With GGA-PBEsol, we obtain for Mg2CdZn3O6 (space group No. 47) a mean distance from Cd to its 6 nearest neighbours of 2.265 Å.
Calculations on SrHfCd4Sb4 (space group P2/m) with GGA-PBEsol yield a mean distance from Cd to its 6 nearest neighbours of 3.018 Å.
Calculations on CdSnSi2O6 (space group No. 15) with r²SCAN yield a mean distance from Cd to its 6 nearest neighbours of 2.321 Å.
With PBE+D3(BJ), we obtain for H4MgCdO4 (space group No. 12) a mean distance from Cd to its 6 nearest neighbours of 2.316 Å and a mean distance from Mg to its 6 nearest neighbours of 2.126 Å.